Calculated properties

an optimally tuned hybrid (PBE-based, with a spin-orbit correction) gives Ag2CuTaTe4 [P-42m] a theoretical band gap indirectness (E_dir − Eg) from the optimally tuned hybrid of 0.57 eV. the RPA on a reaction (on r2SCAN's orbitals, with some energies from r2SCAN) gives NbP [I41md] (remark: with the correction of another form of a product) a RPA energy released on O2 uptake of 6.30 eV per molecule. r2SCAN meta-GGA gives Li3ScCl6 [C2] an average volume per atom of 20.8 Å^3/atom. r2SCAN meta-GGA gives Sr3B2S6 [C2/c] an incompressibility of 39 GPa. HSE06 hybrid DFT gives chalcopyrite MgSnAs2 a theoretical minimum direct energy gap of 1.30 eV. r2SCAN+rVV10 gives Sc4Bi3Se [Cmmm] an incompressibility of 70 GPa. a fit to the RPA's screening (on r2SCAN's bands) predicts that CaAl2O4 [P6322] has an inverse screening radius of 1.35 Å⁻¹. r2SCAN+rVV10 predicts that Ga2GeTe [I-42d] has a shear modulus of 34 GPa and a modulus of elasticity in tension of 84 GPa. r2SCAN+U gives Mg2MnF6 [P42/mnm] an average volume per atom of 11.6 Å^3/atom. PBEsol+DMFT at 600 K with a fixed double counting, paramagnetic gives NbNi4As2 [P42/mnm] a DMFT gap in the paramagnetic phase of 0.0 eV, a m*/m_DFT from DMFT of 1.36, an electronic specific heat coefficient γ per formula unit from dynamical mean-field theory of 17.5 mJ/(mol K²), a max. local √⟨m_z²⟩ (DMFT) of 1.77 Bohr magnetons and a maximum persistent local magnetic moment along one axis in the paramagnetic state (DMFT) of 0.17 Bohr magnetons. r2SCAN meta-GGA gives cubic perovskite CaNbO3 [Pm-3m] an average volume per atom of 12.8 Å^3/atom. r2SCAN meta-GGA predicts that Ti2MoCd [P4/mmm] has a negative of the reaction energy for H2 uptake of 1.44 eV per molecule and a gravimetric H2 uptake in the first step of 0.99 %. r2SCAN+U gives Bi2FeO6 [P321] an E_form of -1.23 eV atom⁻¹. r2SCAN+rVV10 gives MgZn4Te5 [P3m1] a theoretical energy gap of 1.81 eV. PBEsol+DMFT at 600 K with a fixed double counting, paramagnetic predicts that Nb3Cr3N [Fd-3m] has a DMFT gap in the paramagnetic phase of 0.0 eV, a m*/m_DFT from DMFT of 1.25, an electronic specific heat coefficient γ per formula unit from dynamical mean-field theory of 26.1 mJ/(mol K²), a DMFT local moment μ_loc (instantaneous) of 2.061 Bohr magnetons and a long-time local moment from DMFT of 0.35 Bohr magnetons. r2SCAN, Reuss's bound at 300 K gives GdGaSn2 [P4/mmm] a r2SCAN Reuss-averaged bulk modulus at room temperature of 60.3 GPa.